First-principles data

Within transition-state theory on r2SCAN+rVV10 with PBEsol's prefactor, one Mo atom adsorbed on Cu(111) containing 25 at.% Mo in the topmost layer (remark: not checked against measurements; functionals disagree on its spin; the added element's arrangement is assumed; the prefactor is assumed, and may be tenfold off) is found to have a site-exchange rate per path with a top-layer atom, 25 °C of 3.2 s⁻¹, a site-exchange rate per path with a top-layer atom, 100 °C of 900 s⁻¹, a site-exchange rate per path with a top-layer atom, 250 °C of 560000 s⁻¹ and a site-exchange rate per path with a top-layer atom, 400 °C of 2e+07 s⁻¹.